formula	space group	functional	remark	magnetic moment [μB/atom]
CaCd2ZnTe4	I-4	r2SCAN+rVV10	-	0.0
barium gallium oxide (Ba3Ga2O6)	I4/mmm, tetragonal	DFT-HSE06	-	0.0
Ca3TlN	Pm-3m	r2SCANh	-	0.0
barium chromium fluoride (BaCrF5)	P2_12_12_1, orthorhombic	r2SCAN+rVV10	-	0.0
silver manganese fluoride (Ag3MnF7)	P4/mnc, tetragonal	r2SCAN+rVV10	the magnetic order is undecided	0.3
AgCuCdSiTe4	I-4, tetragonal	DFT-r2SCAN	-	0.0
pyrochlore Ce2Nd2O7	-	DFT-HSE06	4f moments left out	0.0
zirconium aluminum carbide (Zr4AlC2)	Cmcm, orthorhombic	DFT-PBEsol	-	0.0
intermetallic Hf3Ru4In	Im-3m, cubic	DFT-r2SCAN	-	0.0
Y3Pd2	R-3	DFT-r2SCAN	-	0.0
CaPb2O2Br2	C2/m	optB86b-vdW	-	0.0
LiPa3O8	C2	DFT-r2SCAN	-	0.0
HoMgCu	P-62m	DFT-r2SCAN	4f moments left out	0.0
Zn2GeSiP4	I-4	r2SCANh	-	0.0
silver lead telluride (AgPb15Te24)	P1, triclinic	r2SCAN+rVV10	-	0.0
sodium copper antimonide (Na2CuSb)	Cmcm, orthorhombic	r2SCAN+rVV10	-	0.0
LiMoO2(PO4)	Pna2_1, orthorhombic	DFT-r2SCAN	-	0.0
intermetallic UAu2	P6/mmm, hexagonal	DFT-r2SCAN	-	0.0
scandium indium oxide (Sc4In2O9)	P-3c1, trigonal	DFT-r2SCAN	-	0.0
AgGaSeS	Cc, monoclinic	r2SCAN+rVV10	-	0.0
Ag2SnTe2S	Cmc21	DFT-r2SCAN	-	0.0
titanium silicide (Ti2Si)	I4/mcm, tetragonal	DFT-r2SCAN	-	0.0
copper titanium vanadium oxide (Cu7TiV8O32)	P1, triclinic	r2SCAN+U+rVV10	the magnetic order is undecided	0.0
Cu3Hg2Ga3Te8	P-4	r2SCAN+rVV10	-	0.0